DFT results

rhombohedral BiFeO3 (R3c) | LAK | spin moment of Fe: 3.85 μB; vs experiment: ordered moment 3.8 μB (for Fe, approximate)